Computed values

Calculations on the (0001) surface of SnO2 (P3221) (6.3 Å film) with PBEsol yield a mean distance to the closest neighbouring atom of 1.979 Å, a z_max − z_min of the slab's atomic positions of 3.184 Å and a minimum atomic pair distance r_min of 1.930 Å.
Calculations on a (001) slab of KCl (9.4 Å film) with MACE-MPA-0+D3(BJ) (machine-learned potential) yield a surface energy σ of 0.24 J/m². In the lab, it shows a surface energy of 0.11 J/m² ((001) face, extrapolated to 0 K, cleavage or contact angle).
With PBE, we obtain for a (11-20) slab of w-BN (P6_3mc) (10.2 Å film) a CBM depth below vacuum of 2.67 eV. Experiment gives BN (cubic, F-43m) an electron affinity of -0.3 eV.
With WC, we obtain for the Ta_Zr defect in HfZr2N3 (P-3m1) (1 in 8) a density of electronic states g(E) within roughly 0.4 eV on either side of the Fermi level of 0.333 states/eV per atom.
Calculations on ScInGa2N4 (Pm) with PBE yield a cell volume per atom of 13.4 A^3/atom.
Calculations on a neutral As vacancy in Zn2SiGeAs4 (I-4) (40-atom cell, from the pure elements) with r²SCAN+D3(BJ) (remark: doubtful) yield a formation energy of 2.65 eV.
With PBE, we obtain for TaNbC2 (P-6m2) a density of electronic states g(E) within roughly 0.4 eV on either side of the Fermi level of 0.764 states/eV per atom, an isotropic shear modulus μ (Hill approximation) of 116.9 GPa, a Hill Young's modulus EH of 307.9 GPa, an elastic stiffness c11 of 482.2 GPa, an elastic stiffness c12 of 165.1 GPa and an elastic stiffness c13 of 137.9 GPa.
With PBEsol, we obtain for a (001) slab of FeSi-type RuSi (P2_13) (7.0 Å film) a surface energy σ of 2.44 J/m².
Calculations on Bi substituting for Mg (site 1 of 2) in Mg2SnSiN4 (I-4) (1 in 8) with PBEsol yield a length of lattice vector a of 4.818 Å, a lattice constant c of 8.731 Å, a ⟨dNN⟩ (dopant site, 4-fold coordination) of 2.366 Å and a relative change in mean atomic volume of 3.793 %.
With rSCAN, we obtain for Zn4S3Se (P3m1) a calculated maximum gap around the Fermi energy of 2.229 eV and a calculated HOMO-LUMO energy gap ΔEHL of 2.229 eV.
Calculations on Fe2Co2PdPtMnNi (R3m) with PBE yield a magnetic moment per atom of 1.74 Bohr magnetons per atom.
Calculations on a neutral Ga vacancy in InGaAsBi (R3m) (28-atom cell) with PBE yield a mean outward relaxation of the nearest neighbours around the defect of -0.404 Å and a largest displacement of a host atom of 0.421 Å.
Calculations on the Te_Cl defect in Cs2AgSbCl6 (I4/mmm) (1 in 18) with r2SCAN (remark: doubtful: it includes the strain energy of another functional's geometry) yield a substitution energy E_sub of 2.84 eV.
With PBE, we obtain for ilmenite-type NaNbO3 a calculated energy band gap of 4.07 eV. As measured, NaNbO3 (Pbcm) has a band gap of 3.4 eV (photoconductivity).
Calculations on the Pb_Al defect (site 2 of 2) in InAl2P3 (P3m1) (1 in 8) with LDA (remark: doubtful: the moment doesn't fit the electron count, so bands are partly filled on this k-mesh) yield a net spin magnetization integrated over the cell of 0.554 μB and a largest atomic spin magnetic moment of 0.102 μB.
With WC, we obtain for orthorhombic CrVO4 a magnetic moment per atom of 0.50 Bohr magnetons per atom.
With SevenNet-l3i5 (machine-learned potential), we obtain for a (110) slab of FeNi3B2 (Fmm2) (5.4 Å film) a surface energy σ of 2.53 J/m².
Calculations on a (010) slab of HfZr2TiN2 (Amm2) (11.5 Å film) with PBE yield a surface energy σ of 2.19 J/m².
With r²SCAN+rVV10, we obtain for the Va_Ca^{0} defect in KCaCO3F (P-6m2) (28-atom cell, from the pure elements) (remark: doubtful: it includes the strain energy of another functional's geometry) a formation energy of 11.17 eV.
Calculations on P substituting for Se in RbCa2AsSe (I-4m2) (1 in 5) with r2SCAN yield a net spin magnetization integrated over the cell of 1 μB and a largest atomic spin magnetic moment of 0.455 μB.
Calculations on In2SbP (P-4m2) with PBEsol yield a cell volume per atom of 29.6 A^3/atom.
Calculations on a (001) slab of rutile GeO2 (7.2 Å film) with r2SCAN yield an ionization potential of 7.39 eV.
With PBEsol, we obtain for the N_i^{0} defect in B1 HfN (32-atom cell, Hf-rich) a formation energy of 6.94 eV.
With SevenNet-l3i5 (machine-learned potential), we obtain for the In_Ga^{0} defect in InGaMgO4 (R3m) (28-atom cell, from the pure elements) a formation energy of 1.30 eV.
Calculations on a (111)-oriented film of Fe3Pt (about 9 Å thick, with Mn for the outermost Fe) with PBE yield a magnetic moment per atom of 2.52 Bohr magnetons per atom.
Calculations on HfTiGe2Si2 (C2) with PET-OMat-S (machine-learned potential) yield a cell volume per atom of 16.2 A^3/atom.
With HSE06, we obtain for a (11-20) slab of CuPt-ordered In2PAs (4.2 Å film) an ionization potential of 5.65 eV.
With WC, we obtain for the (110) surface of MnZn (Pm-3m) (12.7 Å film) (remark: not the ground state) a density of electronic states g(E) within roughly 0.2 eV on either side of the Fermi level of 0.764 states/eV per atom, a spin polarization ratio near the Fermi energy of -51.01 % and a largest atomic spin magnetic moment of 3.404 μB.
Calculations on the O_N defect in Cu2NF (P-4m2) (1 in 8) with PBEsol yield a length of lattice vector a of 2.890 Å, a lattice constant c of 5.526 Å, a ⟨dNN⟩ (dopant site, 4-fold coordination) of 1.913 Å and a relative change in mean atomic volume of 0.681 %.
With r2SCAN, we obtain for the (11-20) surface of In2CO (P3m1) (5.6 Å film) a calculated energy band gap of 0.00 eV.
Calculations on a neutral Hf-on-Ti antisite (site 2 of 2) in HfTi2VO8 (Pm) (24-atom cell) with r2SCAN yield a mean outward relaxation of the nearest neighbours around the defect of 0.087 Å and a largest displacement of a host atom of 0.107 Å.
Calculations on TaNbW2C4 (P3m1) with AM05 yield a density of electronic states g(E) within roughly 0.4 eV on either side of the Fermi level of 0.347 states/eV per atom.